Task: estimate the r²SCAN ΔSCF on HSE06 geometries result for an O atom (bonded to 3 Zn at 1.97 to 2.08 Å and 1 Hf at 2.12 Å; 2.9 Å from the defect's centre; 0.7 Å into the amorphous InGaZn4O7 from the interface) at an O vacancy (charge +2; 2.7 Å into the amorphous InGaZn4O7 from the interface) in a stack of amorphous HfO2 on amorphous InGaZn4O7 (remark: atoms' shifts narrowly missed their lab check; one small model of the interface; includes a wider rearrangement of the stack).
Answer: ΔBE(O 1s) vs. the interior mean of defect-free amorphous InGaZn4O7 0.25 eV

Task: estimate the PBEsol ΔSCF on HSE06 geometries result for an O atom (bonded to 1 Si at 1.60 Å and 1 Sb at 2.01 Å with an angle of 112°; bonded to the added Sb; 2.9 Å into the amorphous SiO2 from the interface at the Si face (0001) of 4H-SiC) at a Si dangling bond (backed by three O) with Sb in place of the Si (charge 0; 4.8 Å into the amorphous SiO2 from the interface at the Si face (0001) of 4H-SiC) in a stack of SiO2 on the polar faces of 4H-SiC (remark: atoms' shifts narrowly missed their lab check; one small model of the interface).
Answer: ΔBE(O 1s) vs. the interior mean of defect-free amorphous SiO2 -1.19 eV, initial-state contribution to the O 1s core-level shift relative to the mean line position inside defect-free amorphous SiO2 -0.34 eV and final-state relaxation component of the oxygen 1s photoemission shift from the average line inside the amorphous SiO2 before the defect is introduced -0.85 eV

Q: What does HSE06 ΔSCF on r²SCAN geometries give for an O atom (neighbours In at 2.09 Å (which has 4 O), In at 2.11 Å (6 O), In at 2.14 Å (5 O); 2.74 Å from the defect) at interstitial H (charge -1; as H on metal; nearest metals In at 1.7 Å, In at 2.0 Å, In at 3.1 Å, In at 3.5 Å and Ga at 3.7 Å) in amorphous In-Ga-Zn oxide (In:Ga:Zn = 10:1:1) (remark: not checked against measurements; a learned potential made the glass; usually not the lowest form at this charge; without the cell's charged background, about 0.2 eV higher per unit of positive charge)?
A: The ΔBE(O 1s) relative to the O mean in the defect-free film is -0.39 eV.

Q: What does r²SCAN ΔSCF give for an O atom (neighbours Ga at 1.83 Å (which has 4 O), Ga at 1.84 Å (4 O), Zn at 1.99 Å (4 O)) in a-In–Ga–Zn–O with cation ratio In:Ga:Zn = 1:3:6 (defect-free, quenched sample 7) (remark: not checked against measurements; a learned potential made the glass)?
A: The ΔBE(O 1s) relative to the O mean in the defect-free film is 0.13 eV.

Task: estimate the PBEsol ΔSCF on r²SCAN geometries result for an O atom (bonded to 2 Hf at 2.05 to 2.30 Å and 2 Zr at 2.10 to 2.46 Å; 2.5 Å from the defect's centre; 4.1 Å into the orthorhombic Hf0.5Zr0.5O2 from the electrode's outer plane that the polarization points away from) at an O vacancy (4.0 Å into the orthorhombic Hf0.5Zr0.5O2 from the electrode's outer plane that the polarization points away from) in a stack of orthorhombic Hf0.5Zr0.5O2 thin film between (111)-oriented TiN electrodes, with 5.6 additional oxygen atoms per square nanometer (remark: atoms' shifts narrowly missed their lab check; one small model of the interface; the oxide has a head-to-head domain wall; the shift's zero is unsure by a few tenths of an eV).
Answer: O 1s CLS referenced to the mean line 3 to 5.5 Å from the electrode in the orthorhombic Hf0.5Zr0.5O2 without the defect -0.34 eV, initial-state part of the O 1s shift (relative to the mean line 3 to 5.5 Å from the metal in the orthorhombic Hf0.5Zr0.5O2 without the defect) -0.22 eV and final-state (screening) part of the O 1s shift (relative to the mean line 3 to 5.5 Å from the metal in the orthorhombic Hf0.5Zr0.5O2 without the defect) -0.12 eV

Task: estimate the r²SCAN ΔSCF on HSE06 geometries result for an O atom (bonded to 1 Si at 1.60 Å and 1 Sb at 1.94 Å with an angle of 149°; bonded to the added Sb; 1.9 Å into the amorphous SiO2 from the interface) at a Si dangling bond (backed by two O and one Si) with Sb in place of the Si (charge 0; 1.7 Å into the amorphous SiO2 from the interface) in a stack of SiO2/Si(110) (remark: atoms' shifts narrowly missed their lab check; one small model of the interface).
Answer: O 1s core-level shift relative to the same atom in the defect-free structure -0.96 eV

Task: estimate the r²SCAN ΔSCF result for a complex of a F-for-O substitution and the O vacancy in hexagonal germanium oxide (charge -1, atom: O with 2 Ge at 1.73 to 1.82 Å, 2.8 Å from the defect) (remark: such values missed their lab check).
Answer: O 1s core-level binding energy shift from the defect-free crystal -1.28 eV, initial-state O 1s binding-energy shift with respect to the pristine crystal -1.10 eV and core-hole screening component of the oxygen 1s XPS chemical shift vs. the defect-free crystal -0.18 eV

Q: What does r²SCAN ΔSCF on r²SCAN+rVV10 geometries give for an O atom (in C6H14O3V; bonded to C and V; one of 2 alike) of the adsorbed product of the step Si-H* + VO(OiPr)3 → Si-VO(OiPr)2* + iPrOH on Si(100)-(2×1), with one H on each dimer atom (coverage 0.85 per nm²) (remark: not checked against measurements; the product may have lower forms; less sure, as electrons probably drifted into a level that the hole pulls down)?
A: The core-level O 1s binding-energy shift (relative to O bonded to C and V in gaseous VO(OiPr)3) is -0.64 eV and the final-state (screening) part of the O 1s shift (relative to O bonded to C and V in gaseous VO(OiPr)3) is -1.52 eV.

Task: estimate the r²SCAN ΔSCF result for an O atom (neighbours Ga at 1.92 Å (which has 4 O), Ga at 1.99 Å (5 O), In at 2.29 Å (5 O), In at 2.49 Å (5 O); 2.53 Å from the defect) at an O vacancy (charge +2; the missing O was bonded to 2 In and 2 Ga; nearest metals Ga at 2.1 Å, In at 2.3 Å, Ga at 2.4 Å, In at 2.7 Å and Ga at 3.3 Å) in amorphous In-Ga-Zn oxide (In:Ga:Zn = 2:3:1) (remark: not checked against measurements; a learned potential made the glass; without the cell's charged background, about 0.2 eV higher per unit of positive charge).
Answer: ΔBE(O 1s) relative to the O mean in the defect-free film 0.71 eV

Q: What does HSE06 ΔSCF on r²SCAN geometries give for an O atom (neighbours In at 2.06 Å (which has 6 O), In at 2.18 Å (6 O), In at 2.24 Å (6 O), In at 2.48 Å (5 O); 2.58 Å from the defect) at an O vacancy holding one H (charge +1; as H on metal; the missing O was bonded to 2 In and 1 Ga; nearest metals Ga at 1.9 Å, In at 2.1 Å, In at 2.7 Å, In at 3.3 Å and In at 3.5 Å) in amorphous indium gallium oxide with an atomic In:Ga ratio of 2:1 (remark: not checked against measurements; a learned potential made the glass; without the cell's charged background, about 0.2 eV higher per unit of positive charge)?
A: The ΔBE(O 1s) relative to the O mean in the defect-free film is 0.17 eV.

Task: estimate the r²SCAN ΔSCF on r²SCAN+rVV10 geometries result for a surface O atom (bonded to 5 La; 3.3 Å below the adsorbate-free surface's top heavy atom) beside the adsorbed product of the step O-H* + AlCl3 → O-AlCl2* + HCl on La2O3(0001) (hexagonal, hydroxylated, 10.0 OH/nm²) (coverage 0.83 per nm²) (remark: its lab check passed, but had no case like this; one of several forms of this termination; the surface is metastable, as it has a lower form; the substrate's O line converged slowly; the product may have lower forms; a little less sure, as it converged slowly).
Answer: EB(O 1s) − EB(substrate O 1s) -0.47 eV and final-state contribution to the O 1s core-level shift relative to the substrate peak -0.15 eV

Q: What does LAK ΔSCF on r²SCAN geometries give for an O atom (of a hydroxyl; neighbours Zn at 2.07 Å (which has 3 O), In at 2.24 Å (6 O), Zn at 2.25 Å (5 O); H at 0.966 Å; 0.97 Å from the defect) at interstitial H (charge -1; as a hydroxyl; nearest metals Zn at 2.6 Å, Zn at 2.7 Å, In at 2.7 Å, Ga at 3.0 Å and Zn at 3.2 Å) in amorphous In-Ga-Zn oxide (In:Ga:Zn = 2:1:2) (remark: a learned potential made the glass; it may ionize in a larger cell; metals trap two of the electrons, and in HSE06 such forms are almost never as stable as charge +1; includes a lasting rearrangement of the glass; without the cell's charged background, about 0.2 eV higher per unit of positive charge)?
A: The ΔBE(O 1s) relative to the O mean in the defect-free film is 1.45 eV.